First-principles data

Formula & Functional & Remark & Result \\
\hline
AgMg(110) on VN(001) (rock salt structure) & r²SCAN+rVV10 & - & work of separation 1.42 J/m2; Wad (capped at 2γ_metal) 1.42 J/m2; wetting angle 72.1 deg; interlayer distance at the interface 2.25 angstrom \\
Pbcn MgTe2O5(001) on Fm-3m PbS(110) & r²SCAN+rVV10 & - & work of separation 0.372 J/m2; minimum interfacial distance 2.79 angstrom; interfacial dipole shift -0.327 eV \\
monoclinic As2Te3(100)/hexagonal PbI2(0001) [4H polytype] junction & r²SCAN+rVV10 & - & work of separation 0.164 J/m2; minimum interfacial distance 3.79 angstrom; interfacial dipole shift 0.0522 eV \\
rhombohedral KErTe2(0001)/trigonal TiS2(0001) junction & r²SCAN+rVV10 & - & work of separation 0.489 J/m2; minimum interfacial distance 3.07 angstrom; interfacial dipole shift -3.77 eV \\
orthorhombic Ca2SiO4(100)/cubic CdSe(110) junction & r²SCAN+rVV10 & - & work of separation 0.613 J/m2; minimum interfacial distance 2.24 angstrom; interfacial dipole shift -2.19 eV \\
cubic CoCr2O4(110)/cubic InP(110) junction & r²SCAN+rVV10 & - & work of separation 1.30 J/m2; minimum interfacial distance 2.14 angstrom; interfacial dipole shift 0.127 eV \\
I4/mmm In(101) on Fd-3m LaMg2(110), fit 2 & r²SCAN+rVV10 & - & work of separation 2.02 J/m2; minimum interfacial distance 2.93 angstrom; CPD 0.842 eV \\
cubic Ca(110)/orthorhombic AlTaO4(010) junction & r²SCAN+rVV10 & this method failed a lab check: work of separation & work of separation 1.25 J/m2 \\
hexagonal BaAgSb(11-20)/trigonal CaMg2Sb2(0001) junction & r²SCAN+rVV10 & - & work of separation 0.889 J/m2; minimum interfacial distance 2.79 angstrom; interfacial dipole shift -0.000550 eV \\
hexagonal WB2(0001)/hexagonal WN(10-10) junction, coincidence cell 4 & r²SCAN+rVV10 & - & work of separation 3.57 J/m2; minimum interfacial distance 2.08 angstrom; CPD -0.0889 eV \\
tetragonal CdZnTe2(100) [zincblende (110)]/trigonal HfS2(0001) junction, coincidence cell 2 & r²SCAN+rVV10 & - & work of separation 0.201 J/m2; minimum interfacial distance 3.51 angstrom; interfacial dipole shift -0.0367 eV \\
cubic Cs(110)/cubic PbF2(110) junction & r²SCAN+rVV10 & this method failed a lab check: work of separation & work of separation 0.447 J/m2 \\
hexagonal LaSeF(10-12)/rhombohedral Sb2Te3(0001) junction, coincidence cell 2 & r²SCAN+rVV10 & - & work of separation 0.419 J/m2; minimum interfacial distance 3.27 angstrom; interfacial dipole shift -0.167 eV \\
tetragonal Cu2ZnGeSe4(103)/hexagonal K3P(10-10) junction & r²SCAN+rVV10 & - & work of separation 1.19 J/m2; minimum interfacial distance 2.22 angstrom; interfacial dipole shift 2.54 eV \\
cubic NiSi2(111)/cubic Fe(110) junction & r²SCAN+rVV10 & - & work of separation 3.59 J/m2; minimum interfacial distance 2.25 angstrom; CPD -0.349 eV \\
trigonal HfS2(0001)/tetragonal Rb2HgO2(101) junction & r²SCAN+rVV10 & - & work of separation 0.264 J/m2; minimum interfacial distance 3.17 angstrom; interfacial dipole shift 2.03 eV \\
cubic TiRu(111)/cubic Mo(111) junction, coincidence cell 2 & r²SCAN+rVV10 & - & work of separation 6.53 J/m2; minimum interfacial distance 2.65 angstrom; CPD 0.293 eV \\
rhombohedral NiS(02-21)/cubic SiGe(110) junction & r²SCAN+rVV10 & this method failed a lab check: work of separation & work of separation 1.95 J/m2 \\
cubic HfN(100)/W(100) (Im-3m) junction & r²SCAN+rVV10 & - & work of separation 6.63 J/m2; minimum interfacial distance 2.19 angstrom; CPD -2.03 eV \\
Fm-3m Cu(111) on Fm-3m PtIn2(111), fit 2 & r²SCAN+rVV10 & - & work of separation 2.12 J/m2; minimum interfacial distance 2.46 angstrom; CPD 0.682 eV \\
Fe(110) on BaO-terminated BaZrO3(001) (cubic perovskite structure) & r²SCAN+rVV10 & this method failed a lab check: a work of adhesion's change between two substrates & work of separation 0.990 J/m2; Wad (capped at 2γ_metal) 0.990 J/m2; wetting angle 131 deg \\
orthorhombic ZnSb(010)/tetragonal CuInS2(101) junction & r²SCAN+rVV10 & - & work of separation 0.736 J/m2; minimum interfacial distance 2.32 angstrom; interfacial dipole shift -0.746 eV \\
cubic TaC(100)/trigonal Ge2Sb2Te5(0001) junction & r²SCAN+rVV10 & this method failed a lab check: work of separation & work of separation 0.633 J/m2 \\
cubic CaS(100)/cubic FeSi(100) junction & r²SCAN+rVV10 & - & work of separation 0.995 J/m2; minimum interfacial distance 2.45 angstrom; interfacial dipole shift -1.23 eV \\
Fm-3m Ag(100) on Pnnm PtO2(110) & r²SCAN+rVV10 & this method failed a lab check: work of separation & work of separation 2.12 J/m2 \\
cubic CoSi2(110)/tetragonal CaGeN2(110) junction & r²SCAN+rVV10 & this method failed a lab check: work of separation & work of separation 2.21 J/m2 \\
hexagonal MoTe2(0001)/cubic RuTe2(111) junction & r²SCAN+rVV10 & - & work of separation 0.409 J/m2; minimum interfacial distance 3.53 angstrom; interfacial dipole shift -0.361 eV \\
cubic Pb(100)/tetragonal WSi2(001) junction & r²SCAN+rVV10 & - & work of separation 1.76 J/m2; minimum interfacial distance 2.77 angstrom; CPD -0.802 eV \\
rhombohedral NaRhO2(0001)/rhombohedral GaF3(01-12) junction & r²SCAN+rVV10 & - & work of separation 0.862 J/m2; minimum interfacial distance 2.10 angstrom; interfacial dipole shift -4.23 eV \\
rhombohedral Ga2O3(01-12)/monoclinic ScNbO4(010) junction & r²SCAN+rVV10 & - & work of separation 2.03 J/m2; minimum interfacial distance 1.98 angstrom; interfacial dipole shift 0.710 eV \\
tetragonal Sn(110)/TiSi2(001) (Fddd) junction & r²SCAN+rVV10 & - & work of separation 1.65 J/m2; minimum interfacial distance 2.66 angstrom; CPD 0.873 eV \\
tetragonal In(101)/orthorhombic Cu2GeTe3(010) junction, coincidence cell 2 & r²SCAN+rVV10 & - & work of separation 0.594 J/m2; minimum interfacial distance 2.67 angstrom; CPD -0.712 eV \\